r2SCAN meta-GGA predicts that Au5As (P4/mmm) has an Au 5d orbital occupancy per atom of 9.7, a centroid of the occupied Au 5d PDOS (E_F = 0) of -4.26 eV, an As 4s orbital occupancy per atom of 1.9, a centroid of the occupied As 4s PDOS (E_F = 0) of -10.69 eV, an As 4p orbital occupancy per atom of 3.3 and a centroid of the occupied As 4p PDOS (E_F = 0) of -3.98 eV.
r2SCAN meta-GGA gives BaMgSbF7 (P21/c) a F 2p orbital occupancy per atom of 5.7 and a F 2p-band center vs. VBM (occupied states) of -3.16 eV.
r2SCAN meta-GGA gives NpPd2Si2 (I4/mmm) a Si 3p orbital occupancy per atom of 2.8 and a centroid of the occupied Si 3p PDOS (E_F = 0) of -3.47 eV.
r2SCAN meta-GGA gives LaMn5P3 (Cmcm) a P 3p orbital occupancy per atom of 4.0 and a centroid of the occupied P 3p PDOS (E_F = 0) of -4.59 eV.
r2SCAN meta-GGA predicts that Ba3Au3Zn8 (C2/m) has a Ba 5p orbital occupancy per atom of 6.0, a centroid of the occupied Ba 5p PDOS (E_F = 0) of -13.82 eV, an Au 5d orbital occupancy per atom of 9.8, a centroid of the occupied Au 5d PDOS (E_F = 0) of -4.81 eV, a Zn 3d orbital occupancy per atom of 10 and a centroid of the occupied Zn 3d PDOS (E_F = 0) of -7.51 eV.
r2SCAN+rVV10 predicts that Tl2Sc2SnS6 (C2/m) has a Sn 5p orbital occupancy per atom of 2.0, a S 3p orbital occupancy per atom of 4.7 and a S 3p-band center vs. VBM (occupied states) of -2.47 eV.
r2SCAN+U+rVV10 predicts that K2AgMnBr5 (Cmc21) has a Br 4p orbital occupancy per atom of 5.6 and a Br 4p-band center vs. VBM (occupied states) of -1.79 eV.
r2SCAN meta-GGA predicts that Mn6Ga5 (P63/mmc) has a Mn 3d orbital occupancy per atom of 5.7, a centroid of the occupied Mn 3d PDOS (E_F = 0) of -2.82 eV, a Ga 4s orbital occupancy per atom of 1.3, a centroid of the occupied Ga 4s PDOS (E_F = 0) of -6.80 eV, a Ga 4p orbital occupancy per atom of 2.5 and a centroid of the occupied Ga 4p PDOS (E_F = 0) of -3.44 eV.
r2SCAN meta-GGA gives Fe2Pt (C2/m) a Fe 3d orbital occupancy per atom of 6.6, a centroid of the occupied Fe 3d PDOS (E_F = 0) of -3.05 eV, a Pt 5d orbital occupancy per atom of 9.1 and a centroid of the occupied Pt 5d PDOS (E_F = 0) of -3.90 eV.
r2SCAN+rVV10 predicts that C13H13NOS (Pc) has a C 2p orbital occupancy per atom of 2.8, a C 2p-band center vs. VBM (occupied states) of -4.99 eV, a H 1s orbital occupancy per atom of 0.6, a H 1s-band center vs. VBM (occupied states) of -6.27 eV, an O 2p orbital occupancy per atom of 4.7 and an O 2p-band center vs. VBM (occupied states) of -5.44 eV.
r2SCAN+rVV10 predicts that C13H12AgN3S2 (P-1) has a H 1s orbital occupancy per atom of 0.7, a H 1s-band center vs. VBM (occupied states) of -6.39 eV, a S 3p orbital occupancy per atom of 4.2 and a S 3p-band center vs. VBM (occupied states) of -2.82 eV.
r2SCAN+U gives AcGeMoO6 (P312) an Ac 6d orbital occupancy per atom of 0.9, an Ac 6d-band center vs. VBM (occupied states) of -4.12 eV, an Ac 5f orbital occupancy per atom of 0.4, an Ac 5f-band center vs. VBM (occupied states) of -3.48 eV, a Ge 4s orbital occupancy per atom of 0.6 and a Ge 4s-band center vs. VBM (occupied states) of -8.25 eV.